Computed values

Formula; Symmetry; Method; Frequency of the strongest IR mode [1/cm]; Absolute infrared intensity of the most intense band [km/mol]; Total IR intensity [km/mol]; Maximum polar-mode LO frequency ωLO [1/cm]
AgSbS₃; R3̄; r2SCAN+rVV10 and r2SCAN; 251; 733; 1405; 336
BiInS₃; Pnma; r2SCAN+rVV10 and r2SCAN; 131; 872; 2869; 313
Sr₂Se₃; C2/c; r2SCAN+rVV10 and r2SCAN; 73; 206; 933; 218
double perovskite Ca₂AlNbO₆; -; r2SCAN meta-GGA; 299; 1346; 11705; 798
perovskite YRuO₃; -; PBEsol+U; 582; 769; 3745; 676
Suzuki-type Li₆MgBr₈; Fm3̄m; r2SCAN meta-GGA; 158; 3786; 4721; 342
CaAgGaF₆; P3̄1c; r2SCAN meta-GGA; 368; 375; 2083; 540
strontium magnesium tungstate (Sr₂MgWO₆); I4/m; r2SCAN meta-GGA; 295; 2844; 9442; 766
Ba₂BiFeS₅; Pnma; r2SCAN+rVV10 and HSE06; 283; 347; 3317; 403
PbFe₃(P₂O₇)₂; P2₁/c; r2SCAN+U and HSE06; 1144; 1596; 16238; 1218
Tb2Co(SO4)2(TeO3)2; P-1; r2SCAN+U and HSE06; 1162; 2283; 14199; 1228
dimagnesium cobalt pentahydride (Mg₂CoH₅); P4/nmm; r2SCAN meta-GGA; 1852; 1731; 4576; 1971
Sr₃ZrV₂O₉; C2; r2SCAN+U and HSE06; 265; 2738; 24750; 843
Ag₂HgSiTeS₃; Cm; r2SCAN+rVV10 and r2SCAN; 476; 807; 2642; 532
CaGe(PO₄)₂; C2/c; r2SCAN meta-GGA; 944; 2132; 9003; 1238
paraelectric antimony sulphoiodide; -; r2SCAN+rVV10 and r2SCAN; 31; 520; 1283; 331
iron(II) orthosilicate (Fe₂SiO₄); R3̄; r2SCAN+U and HSE06; 815; 1999; 5064; 959
CuInTeS; Cc; r2SCAN+rVV10 and r2SCAN; 295; 214; 851; 316
AgInSnTe₄; I4̄; r2SCAN+rVV10 and r2SCAN; 167; 246; 735; 195
Ag₂TeSeS₂; Cc; r2SCAN+rVV10 and r2SCAN; 302; 406; 1316; 353
TiV₃O₈; Cc; r2SCAN+U and HSE06; 520; 3504; 19227; 981
BiInSe₃; R3m; r2SCAN+rVV10 and r2SCAN; 76; 1035; 1786; 199
potassium gallium disulfide (KGaS₂); C2/c; r2SCAN meta-GGA; 310; 210; 1021; 397
MgCo2S4; Fd-3m; r2SCAN meta-GGA; 409; 296; 843; 415
Li₈CeO₆; R3̄; r2SCAN meta-GGA; 507; 3030; 8986; 725
CaCoP₂O₇; P1̄; r2SCAN+U and HSE06; 1130; 1173; 7519; 1242
cubanite (CuFe₂S₃); Pnma; r2SCAN and HSE06; 357; 324; 1513; 407
Cs₂Au₂Se₃; C2/c; r2SCAN+rVV10 and r2SCAN; 229; 54.9; 239; 247
MgGa2SiAs4; I-42m; r2SCAN meta-GGA; 245; 471; 1951; 397
CaPdF₆; R3̄; r2SCAN meta-GGA; 578; 904; 2108; 662
Sr₃ErRhO₆; R3̄c; r2SCAN meta-GGA; 401; 1314; 6384; 604
MgAl2TiO6; R3; r2SCAN meta-GGA; 528; 2745; 9776; 839